Simulation summary

When 3C-Ag(111) deposited on orthorhombic Li₂PdO₂(011) is calculated with r2SCAN+rVV10 (remark: this method failed a lab check: work of separation), the work of separation (WoS) is 0.802 J/m^2.
When tetragonal Sn(110) deposited on cubic NdSe(100) is calculated with r2SCAN+rVV10, the work of separation (WoS) is 1.24 J/m^2, the shortest distance across the interface is 3.17 Å and the work function of Sn minus that of NdSe is 2.00 eV.